r2SCAN+rVV10 run on single W atom adsorbed on the Al(111) surface at a biaxial tensile strain of 1.5% finished: distance to the nearest Al atom (at its lowest site) = 2.40 Å, height above the clean surface's outermost atom (at its lowest site) = 1.19 Å, magnitude of its Hirshfeld spin moment (at its lowest site) = 0.87 μB